compound, space group, case, method, remark, result
BaCdP2O7 (barium cadmium pyrophosphate), No. 2, holes in the valence band, HSE06 + spin-orbit coupling, "The holes are so heavy that they may hop rather than move in bands, which the calculation assumes", thermopower at 300 K for a doping level of 1e+18 cm⁻³ 735 μV K⁻¹; thermopower at 300 K for a doping level of 1e+19 cm⁻³ 536 μV K⁻¹; thermopower at 300 K for a doping level of 1e+20 cm⁻³ 338 μV K⁻¹; thermopower at 300 K for a doping level of 1e+21 cm⁻³ 147 μV K⁻¹
CaB4O7 (calcium tetraborate), No. 31, holes in the valence band, HSE06 + spin-orbit coupling, -, thermopower at 300 K for a doping level of 1e+18 cm⁻³ 723 μV K⁻¹; thermopower at 300 K for a doping level of 1e+19 cm⁻³ 525 μV K⁻¹; thermopower at 300 K for a doping level of 1e+20 cm⁻³ 327 μV K⁻¹; thermopower at 300 K for a doping level of 1e+21 cm⁻³ 138 μV K⁻¹
CuInTiS4, No. 74, CB electrons, r²SCAN + spin-orbit coupling, "The undoped crystal's own electrons and holes change the coefficient by 10 μV/K or more up to 10¹⁹ per cm³ at 300 K, up to 10²⁰ at 600 K and up to 10²⁰ at 900 K, and the second set's often at heavier doping and lower temperature too. Those values, of which some even have their sign reversed, hang on the gap, and on giving electrons and holes the same relaxation time. r2SCAN can close a real gap. HSE06 gives these bands a gap of 0.58 eV", thermopower at 300 K for a doping level of 1e+18 cm⁻³ 14 μV K⁻¹; thermopower at 300 K for a doping level of 1e+19 cm⁻³ -75 μV K⁻¹; thermopower at 300 K for a doping level of 1e+20 cm⁻³ -98 μV K⁻¹; thermopower at 300 K for a doping level of 1e+21 cm⁻³ -32 μV K⁻¹
Zn2(AsO4)(OH), No. 2, CB electrons, r²SCAN + spin-orbit coupling, -, thermopower at 300 K for a doping level of 1e+18 cm⁻³ -363 μV K⁻¹; thermopower at 300 K for a doping level of 1e+19 cm⁻³ -176 μV K⁻¹; thermopower at 300 K for a doping level of 1e+20 cm⁻³ -51 μV K⁻¹